Calculated properties

- trirutile-type Li2MoF6 (P4_2/mnm, no. 136): r²SCAN+U+rVV10 formation energy per atom -2.98 eV per atom
- Ba2Sb2Te5 (P21/c): r2SCAN calculated direct band gap 1.17 eV, calculated band gap including spin-orbit coupling 0.97 eV
- NaBaPoBr (P4/nmm): HSE06 calculated direct band gap 2.53 eV, calculated band gap including spin-orbit coupling 1.86 eV
- trigonal LiBiSe2 (P3m1, no. 156): r²SCAN+rVV10 bulk elastic modulus 39 GPa
- tetragonal Co2SiO4 (I-42d, no. 122): HSE06 average altermagnetic splitting ⟨ΔE⟩ from HSE06 0.028 eV
- monoclinic LaCuO3 (C2/m, no. 12): r²SCAN+U crystallographic density Dx 5.92 g/cm^3, energy above the lowest-energy combination of other phases -8 meV atom⁻¹
- tetragonal Sr7Ru8O24 (P4/mmm, no. 123), double counting: following, bands: pbesol, kelvin: 600: PBEsol+DMFT at 600 K, paramagnetic Eg (DMFT, paramagnetic) 0.0 eV, maximum persistent local magnetic moment along one axis in the paramagnetic state (DMFT) 1.33 μ_B, largest instantaneous local magnetic moment along one axis from DMFT 1.96 μ_B
- GaGeBi2 (R-3m): r²SCAN+rVV10 total magnetic moment per atom 0.00 μ_B/atom
- trigonal CoInTeO5 (P3, no. 143): r²SCAN+U+rVV10 (remark: the magnetic order is undecided) total magnetic moment per atom 0.00 μ_B/atom
- MgMn2N2 (C2/m), (100) surface: r2SCAN surface formation energy 1.69 J/m2
- monoclinic Mg3B2N4 (P2/c, no. 13): r2SCAN total magnetic moment per atom 0.00 μ_B/atom
- orthorhombic LaFeO3 (Pnma, no. 62), (012)-oriented surface: r2SCAN surface formation energy 1.24 J/m2
- tetragonal TcTe2O6 (I4cm, no. 108): r2SCAN total magnetic moment per atom 0.00 μ_B/atom
- triclinic Cs2EuO2 (P-1, no. 2): r2SCAN crystallographic density Dx 3.87 g/cm^3, energy above the lowest-energy combination of other phases 20 meV atom⁻¹, cohesive energy 3.80 eV per atom, density of states at the Fermi energy 0.77 per eV per atom
- orthorhombic PdGaAlO5 (Pnnm, no. 58): r2SCAN total magnetic moment per atom 0.00 μ_B/atom
- NbVO5 (P42/m): r2SCAN calculated direct band gap 1.98 eV
- monoclinic Y2ZnGeO6 (C2, no. 5): r2SCAN formation energy per atom -2.84 eV per atom
- hexagonal BaMnO3 (P-6m2, no. 187): r2SCAN shear modulus G 64 GPa, modulus of elasticity 163 GPa
- trigonal MgSn2P2 (P-3m1, no. 164): r²SCAN+rVV10 crystallographic density Dx 4.83 g/cm^3, cohesive energy 3.43 eV per atom, density of states at the Fermi energy 0.19 per eV per atom
- orthorhombic KFeO2 (P2_12_12_1, no. 19): the RPA on the spins' coupling (on r²SCAN+U's orbitals) RPA energy difference ΔE = E(AFM) − E(FM) -311 meV per magnetic atom, RPA superexchange coupling across one anion -77.8 meV
- FeSbO4 (I41md): r²SCAN+U largest altermagnetic splitting between spin-up and spin-down bands 0.59 eV, mean altermagnetic spin-splitting energy ⟨ΔE⟩ 0.123 eV, altermagnetic (AM) stabilisation energy ΔE = min(E_non-AM) − min(EAM) 14.1 meV per magnetic atom
- cubic Sm2Nb2O7 (Fd-3m, no. 227), (331)-oriented surface: r2SCAN (remark: perhaps lowered by a distortion) surface formation energy 1.07 J/m2
- trigonal MgSn3As2Br2 (P-3m1, no. 164): r²SCAN+rVV10 crystallographic density Dx 5.49 g/cm^3, energy above the lowest-energy combination of other phases 30 meV atom⁻¹, cohesive energy 3.32 eV per atom, density of states at the Fermi energy 0.20 per eV per atom
- CuTiS2 (P2/m): r²SCAN+rVV10 calculated Eg 0.00 eV